We ran r²SCAN on chalcopyrite lithium thioindate and found that its hole mass (harmonic mean over directions) is 0.708 m_e.

When SiP₂O₆F₂ (space group No. 147) ((0001) biaxial strain, ε∥ = +1.5%, ε⊥ = 0) is calculated with rev-vdW-DF2 (remark: doubtful), the hole mass (harmonic mean over directions) is 2.770 m_e.